DFT results

Ir(111) with a quarter monolayer of O adsorbed at fcc hollows in a (2×2) pattern, surface Ir atom (bonded to 9 Ir, and to Ir of the adsorbate; 1.2 Å below the adsorbate-free surface's top heavy atom; one of 3 alike) beside intact adsorbed (1,3-cyclohexadiene)(methylcyclopentadienyl)iridium, θ = 0.98 nm⁻² | r²SCAN ΔSCF on r²SCAN+rVV10 geometries (remark: its lab check passed, but had no case like this; partly dissociated, with a bond stretched by over 18%; a bond of the surface opens) | core-level Ir 4f7/2 binding energy (from the Fermi level, calibrated to one measured line) 60.51 eV | core-level Ir 4f7/2 binding-energy shift (relative to the substrate's own line) -0.30 eV | initial-state part of the Ir 4f7/2 shift (relative to the substrate's own line) -0.36 eV | final-state (screening) part of the Ir 4f7/2 shift (relative to the substrate's own line) 0.06 eV